We ran rev-vdW-DF2//r2SCAN+rVV10 on SiH2Cl2 adsorbed on bare Ge(100), with buckled dimers (p(2×2)) (coverage 0.78 per nm², reacted: split into SiH2Cl (on Ge) and Cl (on Ge), 1 Si-Cl bond opened) (remark: the same calculation in r2SCAN+rVV10 missed its lab check; other products may be lower) and found that its reactive adsorption energy from the gas (negative if exothermic) is -1.27 eV.